DFT results

Q: What does GGA-PBE give for trigonal Ga5AlN6 (space group #157) (ε = +2% along [11-20], all other strain components zero)?
A: The mean nearest-neighbour distance is 1.951 Å, the minimum distance from Al to its nearest neighbors is 1.915 Å and the maximum first-shell bond length around aluminum is 1.925 Å.

Q: What does GGA-PBEsol give for hexagonal HfSiC2 (space group #186) (fixed TiSiC2 cell)?
A: The mean nearest-neighbour distance is 1.894 Å and the average Hf-site bond length (4 nearest neighbors) is 2.052 Å.

Task: estimate the GGA-PBE result for Mg3ZnO4 (space group Pm-3m) (+1.2% shear strain between [001] and [110]).
Answer: mean nearest-neighbour distance 2.136 Å, minimum distance from Mg to its nearest neighbors 2.136 Å and maximum first-shell bond length around magnesium 2.136 Å

Q: What does GGA-PBEsol give for hexagonal Sc2LuAlO6 (space group #187) (ε = +3% along [0001], all other strain components zero)?
A: The mean nearest-neighbour distance is 2.025 Å, the minimum distance from Al to its nearest neighbors is 1.840 Å and the maximum first-shell bond length around aluminum is 1.976 Å.